Calculated properties

Crystal & Symmetry & Case & Theory & Remark & Result \\
\hline
[AlF(OH)(H₂O)₄]⁺(aq) & - & octahedral, singlet & B3LYP-D4/C-PCM with no outer waters & - & r(Al–F) 1.742 Å; Al–O(hydroxide) bond distance 1.776 Å; minimum Al–O(H2O) bond distance 1.973 Å; longest Al–OH2 bond length 1.986 Å \\
gas-phase RuI₂(CO)₄ fragmentation yielding RuI₂(CO)₃ and CO & - & - & r2SCAN-D4//ωB97X-D3(BJ) & not checked against measurements & D_0 1.40 eV \\
Mg₃Ir & P6₃cm, no. 185 & r2SCAN structure & PBEsol + Boltzmann transport with a constant mean free path & the same calculation in r2SCAN missed its lab check; the mean Hall coefficient's sign depends on the scattering that is assumed & low-field Hall coefficient R_0 for H ∥ a at T = 295 K 0.374 ×10⁻¹⁰ m³/C; 295 K low-field ordinary Hall coefficient (B along c, electrons negative, holes positive) -0.159 ×10⁻¹⁰ m³/C; orientationally averaged weak-field ordinary Hall coefficient at 295 K 0.196 ×10⁻¹⁰ m³/C \\
amorphous In-Ga-O with In:Ga = 1:5 & - & O atom (of a hydroxyl; neighbours Ga at 1.94 Å (which has 5 O), In at 2.18 Å (5 O); H at 0.965 Å; 0.96 Å from the defect) at interstitial H (charge -1; as a hydroxyl; nearest metals Ga at 2.4 Å, Ga at 2.7 Å, In at 2.7 Å, Ga at 2.9 Å and Ga at 3.6 Å) & LAK ΔSCF on r2SCAN geometries & a learned potential made the glass; metals trap two of the electrons, and in HSE06 such forms are almost never as stable as charge +1; includes a lasting rearrangement of the glass; without the cell's charged background, about 0.2 eV higher per unit of positive charge & oxygen 1s core-level binding energy minus its mean value in the film without defects 0.92 eV \\
corundum (Al₂O₃) & - & point defect Auᵢ & r2SCAN with HSE06 band edges & a lower state may be missing; the carriers may be the host's own; the guest may have taken a host atom's site & zero-phonon transition energy for electron capture by the q = +2 defect 5.01 eV; structural relaxation energy after a defect of charge +2 captures an electron 1.56 eV; mean phonon energy E_ph for capture of an electron by the +2 charge state 70 meV; classical CC-diagram barrier to nonradiative electron trapping by a defect of charge +2 1.90 eV; photoluminescence linewidth at 300 K for recombination of a conduction-band electron with the defect in charge state +2 0.83 eV \\
a single Ru adatom on Ir(111) under 3% of biaxial compression & - & - & r2SCAN+rVV10 & - & shortest distance to an Ir atom at the transition state of the lowest-barrier hop 2.42 Å; perpendicular height at the transition state for the most favourable hop, referenced to the clean surface's highest atom 2.02 Å; Bader partial charge at the lowest-barrier hop's transition state 0.38 e; adatom local spin magnetic moment, magnitude, by Hirshfeld analysis at the saddle of the minimum-barrier hop 2.47 Bohr magnetons \\
hydroxylated monoclinic ZrO2(-111), with 4.5 bridging OH per nm² & - & reaction [C2H5O]* + HfCl4 → Cl* + [C2H5O]HfCl3* at a full inhibitor layer of ethanol (bound by EtOH + OH* → C2H5O* + H2O; 4.5 per nm²), 1.33 nm² cell & ωB97M-V//r2SCAN+rVV10 & not checked against measurements; in the adsorbed product the ligand only bridges to the surface; other bonds change too & adsorbed-product state energy with respect to the isolated reactants -2.87 eV \\
gas-phase reaction MgI → Mg + I & - & - & a collision-limit estimate on ωB97M-V//PBE0-D3(BJ) & not checked against measurements & log₁₀ of the upper-bound high-pressure-limit rate coefficient in s⁻¹ at 200 °C -3.9; log₁₀ of the upper-bound high-pressure-limit rate coefficient in s⁻¹ at 300 °C -0.8; log₁₀ of the upper-bound high-pressure-limit rate coefficient in s⁻¹ at 400 °C 1.4 \\
elementary step CH₃CH₂I* + * → CH₂CH₂I* + H* on Cu(111) & - & - & harmonic transition-state theory on RPBE//rev-vdW-DF2 & a reactant or product has no intact minimum & log10 of the fraction of gas-phase collisions with the surface that lead to reaction at 300 °C -18.6 \\
MoSi₂ & I4/mmm, no. 139 & freestanding 0.59 nm thick membrane with (101) surface orientation, made, 6 atomic layers, both faces Si-terminated and cut 0.99 Å above the next Mo layer, with 7.4 H atoms/nm² adsorbed in an ordered layer on the top face, 300 K, current along [010], by projection on atomic spheres & r²SCAN & - & G_ads/G_total (ballistic, adsorbed H) 0.2 %; fraction of the ballistic conductance carried by layer 1 from the top (Si) 2.0 %; fraction of the ballistic conductance carried by layer 2 from the top (Mo) 31.7 %; fraction of the ballistic conductance carried by layer 3 from the top (Si) 2.5 %; fraction of the ballistic conductance carried by layer 4 from the top (Si) 2.7 %; fraction of the ballistic conductance carried by layer 5 from the top (Mo) 50.7 % \\
non-crystalline In–Ga–Zn oxide with [In]:[Ga]:[Zn] = 1:1:2 & - & O atom (bonded to 1 Ga and 3 Zn; 3.21 Å from the defect) at an O vacancy holding two H (charge +2; as one H on metal and a hydroxyl; the missing O was bonded to 3 In and 1 Zn; nearest metals Zn at 1.9 Å, In at 2.0 Å, In at 2.3 Å, In at 2.9 Å and Zn at 3.7 Å) & r²SCAN & such values missed their lab check; a learned potential made the glass; the sign means little, as η is near 1 & C_Q(¹⁷O) -2.26 MHz; electric-field-gradient (EFG) asymmetry η 0.97 \\
the gas-phase dissociative electron attachment e⁻ + MnO2Cl → MnO2⁻ + Cl & - & - & r2SCAN-D4//ωB97X-D3(BJ) & not checked against measurements; a ground state's spin is unsure & 0 K thermochemical limit for the reaction 1.39 eV \\